Calculated properties

CaHfNbIr2 (I-4m2) by PBEsol+DMFT -> largest long-lived d-shell local moment in the paramagnetic state 0.122 μ_B, largest instantaneous d-shell moment m_inst 1.746 μ_B, ratio of the quasiparticle effective mass to the band mass 1.051
tetragonal Pd2CoAgAs2 (No. 115) by PBEsol+DMFT -> largest long-lived d-shell local moment in the paramagnetic state 0.575 μ_B, largest instantaneous d-shell moment m_inst 1.536 μ_B, ratio of the quasiparticle effective mass to the band mass 1.515